Simulation summary

compound	symmetry	system	method	density of states within about 0.4 eV of the Fermi level [states/eV per atom]
Ir4CuGa3	I4/mmm	neutral Cu-on-Ga antisite (8-fold site), 32-atom cell	PBEsol	0.540
Ti6FeIn2	P-62m	-	HSE06	0.736
ordered Sn1.5Ge3.5C	Cm	substitutional Si on the Sn site (Si_Sn) (site 1 of 3), 1 out of 9	LDA	0.171
Mg8Al15Ge	C2	-	HISS	0.366